1. amorphous HfO2 with 6.7 OH per nm², reaction O-H* + HfCl4 → O-HfCl3* + HCl at a full inhibitor layer of trimethoxy(phenyl)silane (bound by SiPh(OMe)3 + H* → SiC8H11O2* + CH4O; 2.5 per nm²), less one molecule per cell,, 1.19 nm² cell, gas at 10 Pa: transition-state theory on optB88-vdW//r2SCAN+rVV10 (remark: not checked against measurements; one patch of a glass that a learned potential made; the reference layer relaxed to a lower form; with estimated vibrations) Arrhenius activation energy of the reaction from the adsorbed state at 250 °C 1.73 eV, log10 of the surface reaction rate constant relative to the adsorbed state, k in s⁻¹, T = 250 °C -3.5, log10(k_−1/s⁻¹) for the reverse step at 250 °C 1.9, E_a for desorption of the gaseous product (Arrhenius, 250 °C) 0.39 eV, log10(k_des/s⁻¹) of the gaseous product at 250 °C 10.5, log10 of the reactive sticking probability at 250 °C 0.0
2. amorphous Ta₂O₅ with 4.7 OH per 100 Å² of surface, reaction O-H* + Ru(tmm)(CO)3 → O-Ru(CO)3(tmm·H)* (Ru(tmm)(CO)3 = tricarbonyl(trimethylenemethane)ruthenium) at a full inhibitor layer of trimethoxy(propyl)silane (bound by Si(nPr)(OMe)3 + H* → SiC5H13O2* + CH4O; 1.6 per nm²), less one molecule per cell,, 1.27 nm² periodic slab, gas held at 10 Pa: transition-state theory on ωB97M-V//r2SCAN+rVV10 (remark: not checked against measurements; one patch of a glass that a learned potential made; the slab has a lower form; with estimated vibrations) Arrhenius activation energy of the reaction from the adsorbed state at 250 °C 1.37 eV, log10 of the surface reaction rate constant relative to the adsorbed state, k in s⁻¹, T = 250 °C -0.3, log10(k_−1/s⁻¹) for the reverse step at 250 °C -2.0, log10 of the site-normalized forward reaction rate in s⁻¹ at 250 °C, treating the reaction as irreversible -7.4
3. β-Si₃N₄(0001) slab carrying 6.0 OH and 6.0 NH surface groups per nm², reaction O-H* + HfCpCl3 → O-Hf(C5H5)Cl2* + HCl (HfCpCl3 = trichloro(cyclopentadienyl)hafnium), 1.50 nm² periodic slab, gas held at 10 Pa: transition-state theory on optB88-vdW//r2SCAN+rVV10 (remark: r2SCAN+rVV10 missed its lab check on sticking probabilities; includes a surface proton's move; the slab has a lower form) Arrhenius activation energy of the reaction from the adsorbed state at 250 °C 0.96 eV, log10 of the surface reaction rate constant relative to the adsorbed state, k in s⁻¹, T = 250 °C 3.8
4. amorphous SiO₂ with 4.1 OH per 100 Å² of surface, reaction Ru(PhEt)(Et-chd) → Ru(PhEt)* + Et-chd (Ru(PhEt)(Et-chd) = (1-ethyl-1,4-cyclohexadiene)(ethylbenzene)ruthenium) at a full inhibitor layer of (dimethylamino)trimethylsilane (bound by SiMe3(NMe2) + H* → SiC3H9* + C2H7N; 2.8 per nm²), 1.45 nm² periodic slab, gas held at 10 Pa: transition-state theory on ωB97M-V//r2SCAN+rVV10 (remark: not checked against measurements; a higher saddle may lie on the way; crowded by its periodic images; from a constrained structure, not a true saddle; one patch of a glass that a learned potential made; the constraint may raise the top; the slab has a lower form; the top is only rough; with estimated vibrations) Arrhenius activation energy of the reaction from the adsorbed state at 250 °C 3.68 eV, log10 of the surface reaction rate constant relative to the adsorbed state, k in s⁻¹, T = 250 °C -22.4
5. pristine (100) surface of TiN, reaction WF6 → WF5* + F* at a full inhibitor layer of bis(dimethylamino)dimethylsilane (bound by SiMe2(NMe2)2 → SiC4H12N* + C2H6N*; 1.1 per nm²), less one molecule per cell,, 1.78 nm² periodic slab, gas held at 10 Pa: transition-state theory on r2SCAN+rVV10 (remark: not checked against measurements; its electronic state is in doubt; with estimated vibrations) Arrhenius activation energy of the reaction from the adsorbed state at 400 °C 0.64 eV, log10 of the frequency factor for reaction of the adsorbed molecule in s⁻¹ at 400 °C 13.3, log10 of the surface reaction rate constant relative to the adsorbed state, k in s⁻¹, T = 400 °C 8.5, log10(k_−1/s⁻¹) for the reverse step at 400 °C -0.5, log10 of the reactive sticking probability at 400 °C 0.0
6. bare Mo(110) slab, reaction Mo(CO)6 → Mo(CO)5* + CO*, 1.12 nm² periodic slab, gas held at 10 Pa: transition-state theory on r2SCAN+rVV10 (remark: this method missed its lab check on sticking probabilities; a higher saddle may lie on the way; the adsorbed molecule has a nearly broken bond) Arrhenius activation energy of the reaction from the adsorbed state at 250 °C 0.03 eV, log10 of the frequency factor for reaction of the adsorbed molecule in s⁻¹ at 250 °C 12.5, log10 of the surface reaction rate constant relative to the adsorbed state, k in s⁻¹, T = 250 °C 12.2
7. bare Cu(111), reaction [C4H9O3P]H* + MoCl5 → [C4H9O3P]MoCl4* + HCl at a full inhibitor layer of butylphosphonic acid (bound by BuPO3H2 → PC4H10O3* + ½ H2; 5.4 per nm²), 1.48 nm² cell, gas at 10 Pa: transition-state theory on r2SCAN+rVV10 (remark: not checked against measurements; from a constrained structure, not a true saddle; the adsorbed precursor is ionized, so this holds only at about one per cell; with estimated vibrations) Arrhenius activation energy of the reaction from the adsorbed state at 400 °C 3.44 eV, log10 of the frequency factor for reaction of the adsorbed molecule in s⁻¹ at 400 °C 12.7, log10 of the surface reaction rate constant relative to the adsorbed state, k in s⁻¹, T = 400 °C -13.0
8. amorphous TiO2 with 4.1 OH per nm², reaction O-H* + HfCl4 → O-HfCl3* + HCl, 1.46 nm² cell, gas at 10 Pa: transition-state theory on r2SCAN+rVV10 (remark: this method missed its lab check on sticking probabilities; one patch of a glass that a learned potential made; with estimated vibrations) Arrhenius activation energy of the reaction from the adsorbed state at 250 °C 0.52 eV, log10 of the frequency factor for reaction of the adsorbed molecule in s⁻¹ at 250 °C 13.0, log10 of the surface reaction rate constant relative to the adsorbed state, k in s⁻¹, T = 250 °C 8.0, log10(k_−1/s⁻¹) for the reverse step at 250 °C 11.2, log10 of the reactive sticking probability at 250 °C 0.0